Computed values

MgHg7Te8 in I-42m by PBEsol => ΔE_f -0.22 eV atom⁻¹
Co₂PdCu₂ intermetallic in C2/m, No. 12 by r2SCAN => net magnetization 0.76 μB per atom
Li2HgSiS3Se in Cm by PBEsol => θ_D from elastic constants 247.0 K
MnRh₄CuGa₂ intermetallic in P4/mmm, No. 123 by LDA => net magnetization 0.45 μB per atom
Cd2Mg4Se3Te3 in P3m1 by PET-OMat-S (machine-learned potential) => elastic stiffness constant C44 12.03 GPa, ν (Hill average) 0.340, longitudinal sound velocity v_l (polycrystalline) 3.711 km/s, v_t (polycrystal) 1.827 km/s, θ_D from elastic constants 193.6 K
Pt₃Ti₂CuAl₆ intermetallic in Cmmm, No. 65 by PBEsol => volume 14.5 Å^3/atom
Fr₂CuCl₅ (francium copper chloride) in P4/mmm, No. 123, (001)-plane biaxial strain: +1.5% by r2SCAN => electronic density of states near the Fermi level (within about 0.2 eV) 0.399 states/eV per atom, degree of spin polarisation around E_F 63.34 %, strain energy E_s 0.475 meV per atom, mean in-plane stress σ_∥ (positive = tensile) 0.261 GPa
ordered Hf₀.₅Zr₀.₅V₂ in Cm, No. 8 by PBEsol => volume 15.8 Å^3/atom
Mg₃Hg₅S₇Se in P3m1, No. 156 by SG4 => volume 24.7 Å^3/atom
In₂Ti₂O₇ (indium titanium oxide) in C2/m, No. 12, (001)-plane biaxial strain: +1% by HSE06 => volume 13.8 Å^3/atom
ZrTi₂Si₂ (zirconium titanium silicide) in P4/mbm, No. 127, uniaxially strained by -3% along [001] by WC => electronic density of states near the Fermi level (within about 0.2 eV) 0.769 states/eV per atom
SiSSe in P21/c by GLLB-SC (remark: doubtful) => harmonic mean of the directional hole effective masses 1.758 m_0
tellurium(IV) iodide in I4₁/amd, No. 141, uniaxially strained by +0.75% along [001] by rev-vdW-DF2 => volume 41.8 Å^3/atom
monoclinic hafnium(IV) oxide, +3% [010]/[001] shear strain by r2SCAN => m_e* 1.39 m_0
V4Pd in Fmmm, at 8 GPa by r2SCAN => volume 13.1 Å^3/atom
U₂Hf intermetallic in P6/mmm, No. 191 by LDA+SOC => elastic stiffness constant C13 45.47 GPa, elastic stiffness constant C33 293.4 GPa, elastic stiffness constant C44 116.1 GPa, ν (Hill average) 0.188, longitudinal sound velocity v_l (polycrystalline) 3.845 km/s, v_t (polycrystal) 2.384 km/s
HfPd₉Ga₂ intermetallic in P4/mmm, No. 123 by r2SCAN => B_0 179 GPa
Sc4Sb2BiP in P-3m1 by HSE06 => volume 24.0 Å^3/atom
Sr₂IrPtGa₄ intermetallic in Amm2, No. 38, (001)-plane biaxial strain: +1.5% by PBEsol => volume 21.5 Å^3/atom
KBe4As3 in P4/mmm by AM05 => lowest zone-centre optic mode frequency (negative when imaginary) 67.33 cm^-1
Ge3Sn8C in P3m1, -1.5% biaxial strain in the (0001) plane by r2SCAN => out-of-plane strain ε_⊥ for the (0001) orientation 0.758 %
InRhF₆ (indium rhodium fluoride) in R-3, No. 148 by N12-SX => calculated minimum direct band gap 3.942 eV, harmonic mean of the directional hole effective masses 5.102 m_0
UZr2O6 in C2/m by MACE-MPA-0 (machine-learned potential) => B_0 123 GPa
MgSnGeO₅ in C2/c, No. 15 by HSE06 => calculated bandgap 3.92 eV
PdPt₃Se₈ (palladium platinum selenide) in R-3, No. 148, (0001)-plane biaxial strain: +2.4% by PBEsol => calculated bandgap 0.00 eV
ordered ZnS₀.₅Se₀.₅ in R3m, No. 160 by r²SCAN+D3(BJ) (remark: doubtful: it includes the strain energy of another functional's geometry) => ΔE_f -0.93 eV atom⁻¹
manganese disulphide in P-3m1, No. 164, (0001)-plane biaxial strain: +3.6% by PBEsol+DMFT => largest screened d-shell local moment in the paramagnetic phase 2.962 Bohr magnetons, max. d-shell μ_inst 3.228 Bohr magnetons
CsY₂TlTe₄ (cesium yttrium thallium telluride) in P-6m2, No. 187, (0001)-plane biaxial strain: +1.2% by HSE06 => calculated minimum direct band gap 2.601 eV, harmonic mean of the directional hole effective masses 0.602 m_0, strain energy E_s 1.797 meV per atom, mean in-plane stress σ_∥ (positive = tensile) 0.657 GPa
MnV₂O₂F₈ in C2/m, No. 12, under an applied pressure of 1 GPa by mBEEF => highest spin magnetic moment among all atomic sites 4.498 Bohr magnetons
MnFe₂Pt₂Pd₅ intermetallic in P4mm, No. 99 by PBEsol => density 12.82 g/cm^3, nearest-neighbor distance averaged over all atoms 2.648 Å, lattice constant a 2.740 Å, unit cell dimension c 18.78 Å, average distance from the Pd site to its 12 nearest neighbors 2.713 Å
MgSc₂Ir intermetallic in P4/mmm, No. 123, (110)-plane biaxial strain: +1% by HSE12s => electronic density of states near the Fermi level (within about 0.2 eV) 0.341 states/eV per atom, avg. Fermi velocity v_F 6.873 10⁵ m/s
CrCoPt₂ intermetallic in P4/mmm, No. 123, (001)-plane biaxial strain: +4.5% by HSE06 (remark: doubtful: the cells may be in different spin or electronic states, so their differences needn't come from the stated change) => electronic density of states near the Fermi level (within about 0.2 eV) 0.639 states/eV per atom, degree of spin polarisation around E_F 10.66 %, highest spin magnetic moment among all atomic sites 3.578 Bohr magnetons, strain energy E_s 92.15 meV per atom, mean in-plane stress σ_∥ (positive = tensile) 5.953 GPa